First-principles data

crystal & space group & case & method & remark & electron effective mass m* [mₑ] & lab value \\
\hline
iodine trifluoride (IF$_{3}$) & Cmc2$_{1}$ & - & rev-vdW-DF2 & - & 2.88 & - \\
γ-Zn$_{3}$P$_{2}$O$_{8}$ & P2$_{1}$/c & +2% uniaxial strain along [010] & GGA-PBEsol & - & 0.43 & - \\
MoWS$_{3}$Se & P3m1 & +2.4% biaxial strain in the (0001) plane & r2SCAN+D3(BJ) & - & 0.40 & - \\
3R-MoS2 & R3m & +0.75% shear strain between [0001] and [11-20] & PBE+D3(BJ) & doubtful: the result may have an error that comes from the set-up or the analysis & 0.62 & MoS2 (P63/mmc): electron mass 0.85 m_e (approximate, electron-doped surface layer, density of order 1e13 cm-2, ARPES) \\
PbSnBr4 & P4/nmm & - & rVV10 & - & 0.31 & - \\
AlInCu$_{2}$O$_{4}$ & P2/m & - & GGA-PBEsol & - & 0.57 & - \\
SnZrMg$_{4}$Si$_{2}$N$_{8}$ & P1 & on the lattice of Mg4SnGeSi2N8 & GGA-PBE & - & 0.37 & - \\
HfSi$_{3}$O$_{8}$ & Fmm2 & - & GGA-PBEsol & - & 0.66 & - \\
Sn$_{2}$GeSiO$_{8}$ & Pmmm & - & GGA-PBE & - & 0.21 & - \\
La2ScAlO6 & P4/mmm & - & GGA-PBE & - & 0.68 & - \\
HgLi$_{2}$SiTe$_{4}$ & I$\bar{4}$2m & - & r²SCAN & - & 0.15 & - \\
ZnHgPb$_{6}$S$_{8}$ & P2/m & - & GGA-PBE & - & 0.24 & - \\